Computed values

formula, symmetry, system, theory, remark, result
In2GaAlO6, Cm, +6.75% shear strain between [100] and [010], MACE-MPA-0 (machine-learned potential), -, strain energy per atom 6.844 meV/atom; τ 3.059 GPa
Sn3Si4Ge7, "R3m, No. 160", -0.8% biaxial strain in the (0001) plane, PET-MAD-S 1.6 (machine-learned potential), -, strain energy per atom 1.407 meV/atom; average of the two in-plane principal stresses (tension taken as positive) -1.146 GPa
BaSnHf2O6, "Amm2, No. 38", "+1.5% uniaxial strain along [100], other dimensions held", DFT-PBE, doubtful, strain energy per atom 2.660 meV/atom
ZrTiO4, "P21212, No. 18", -1.5% biaxial strain in the (010) plane, PET-OMat-S (machine-learned potential), -, strain energy per atom 5.217 meV/atom; average of the two in-plane principal stresses (tension taken as positive) -4.951 GPa
MnFe4, "I4/mmm, No. 139", -1% biaxial strain in the (001) plane, CHGNet 0.3.0 (machine-learned potential), -, strain energy per atom 0.139 meV/atom; average of the two in-plane principal stresses (tension taken as positive) -0.299 GPa
InGa4AlN6, "Cm, No. 8", -1% biaxial strain in the (010) plane, GFN1-xTB (tight binding), -, strain energy per atom 1.561 meV/atom; average of the two in-plane principal stresses (tension taken as positive) -1.860 GPa
SiC3, "P-4m2, No. 115", +3% biaxial strain in the (001) plane, TPSS, -, strain energy per atom 24.69 meV/atom; average of the two in-plane principal stresses (tension taken as positive) 15.66 GPa
Ga8PAs6Sb, Pmm2, "+2% biaxial strain in the (001) plane, other dimensions held", GFN1-xTB (tight binding), -, strain energy per atom 7.391 meV/atom; average of the two in-plane principal stresses (tension taken as positive) 2.317 GPa
ScInN2, "R-3m, No. 166", -2.4% biaxial strain in the (0001) plane, PET-OMat-S (machine-learned potential), -, strain energy per atom 18.21 meV/atom; average of the two in-plane principal stresses (tension taken as positive) -10.27 GPa
Ba2TiPbO6, "Fm-3m, No. 225", "-3.6% biaxial strain in the (001) plane, other dimensions held", PET-OMat-S (machine-learned potential), -, strain energy per atom 41.12 meV/atom; average of the two in-plane principal stresses (tension taken as positive) -13.86 GPa
SnGe6Si, P3m1, "+3% uniaxial strain along [0001], other dimensions held", GFN1-xTB (tight binding), -, strain energy per atom 8.427 meV/atom; uniaxial tensile stress (negative in compression) 3.490 GPa
Ba4SrZr5O15, "Cmmm, No. 65", "+2.25% biaxial strain in the (001) plane, other dimensions held", DFT-PBE, doubtful, strain energy per atom 16.35 meV/atom
Ag6TeSe5, "P3m1, No. 156", +1.5% uniaxial strain along [0001], PET-OMat-S (machine-learned potential), -, strain energy per atom 1.179 meV/atom; uniaxial tensile stress (negative in compression) 0.930 GPa
AuCuIn2O4, C2/m, -1.6% uniaxial strain along [100], DFT-PBEsol, -, strain energy per atom 2.205 meV/atom; uniaxial tensile stress (negative in compression) -2.845 GPa
SnGeSi, Imm2, +0.8% biaxial strain in the (100) plane, GFN1-xTB (tight binding), -, strain energy per atom 1.214 meV/atom; average of the two in-plane principal stresses (tension taken as positive) 0.852 GPa
W2MoO9, "Cmmm, No. 65", +3.6% biaxial strain in the (001) plane, PET-OMat-S (machine-learned potential), -, strain energy per atom 49.74 meV/atom; average of the two in-plane principal stresses (tension taken as positive) 13.29 GPa
WS2, "P63/mmc, No. 194", -1.2% biaxial strain in the (0001) plane, DFT (LDA), -, strain energy per atom 4.901 meV/atom; average of the two in-plane principal stresses (tension taken as positive) -3.933 GPa
GeSb2Se2Te2, -, "freestanding sheet, +1.5% uniaxial strain along a shortest lattice vector", rVV10, -, "strain energy per atom 1.096 meV/atom; σ2D (uniaxial, tensile positive) 1.086 N/m"
Sb2Se2Te, -, "freestanding sheet, +1.5% biaxial strain in its plane", HSE06+D3(BJ), doubtful: it includes the strain energy of another functional's geometry, strain energy per atom 9.798 meV/atom
LaLuO3, "P3m1, No. 156", +1.5% biaxial strain in the (0001) plane, MACE-MPA-0 (machine-learned potential), -, strain energy per atom 4.241 meV/atom; average of the two in-plane principal stresses (tension taken as positive) 3.038 GPa
Hf4Sn2SiGeO16, Pmmm, -1% uniaxial strain along [010], PET-OMat-S (machine-learned potential), -, strain energy per atom 1.185 meV/atom; uniaxial tensile stress (negative in compression) -3.208 GPa
InGa2P3, "P3m1, No. 156", -2% uniaxial strain along [0001], DFT-PBEsol, -, strain energy per atom 3.864 meV/atom; uniaxial tensile stress (negative in compression) -2.850 GPa
InScO3, "R32, No. 155", +2.25% shear strain between [1-100] and [0001], PET-OMat-S (machine-learned potential), -, strain energy per atom 1.295 meV/atom; τ 1.457 GPa
Al2PAs, P3m1, +3.6% biaxial strain in the (0001) plane, DFT (LDA), -, strain energy per atom 29.28 meV/atom; average of the two in-plane principal stresses (tension taken as positive) 5.840 GPa
tetrataenite (NiFe), -, -1.5% biaxial strain in the (001) plane, EAM (force field), -, strain energy per atom 2.145 meV/atom; average of the two in-plane principal stresses (tension taken as positive) -2.134 GPa
trigonal Se, -, "-4.5% uniaxial strain along [1-100], other dimensions held", PBE+D3(BJ), -, strain energy per atom 7.225 meV/atom; uniaxial tensile stress (negative in compression) -2.241 GPa
BiSbSe2Te, -, "freestanding sheet, +2.25% biaxial strain in its plane", DFT (LDA), -, strain energy per atom 7.437 meV/atom; average in-plane stress (tensile positive) 1.759 N/m
Mn3Co6Ga2Si, I4/mmm, +0.5% biaxial strain in the (001) plane, MACE-MPA-0 (machine-learned potential), -, strain energy per atom 0.382 meV/atom; average of the two in-plane principal stresses (tension taken as positive) 1.056 GPa
GeSi5, "Cm, No. 8", +1.2% biaxial strain in the (001) plane, DFT-PBEsol, -, strain energy per atom 3.603 meV/atom; average of the two in-plane principal stresses (tension taken as positive) 2.165 GPa
CSi3, "P-4m2, No. 115", +2.25% shear strain between [100] and [001], DFT-r2SCAN, doubtful: it includes the strain energy of another functional's geometry, strain energy per atom 2.910 meV/atom
SrTiO3, "P63/mmc, No. 194", "+2% uniaxial strain along [1-100], other dimensions held", MACE-MPA-0+D3(BJ) (machine-learned potential), -, strain energy per atom 2.862 meV/atom; uniaxial tensile stress (negative in compression) 4.458 GPa
W2Mo5N7, "P-6m2, No. 187", "-2.25% biaxial strain in the (0001) plane, other dimensions held", SevenNet-0 (machine-learned potential), -, strain energy per atom 26.65 meV/atom; average of the two in-plane principal stresses (tension taken as positive) -19.98 GPa